Simulation summary

AlB4C6N2 (Amm2, orthorhombic)
functional: r²SCAN
shear modulus: 79 GPa
Young's modulus: 191 GPa

MnW18S35 (P3m1, trigonal)
functional: r2SCAN+rVV10
theoretical band gap: 1.1 eV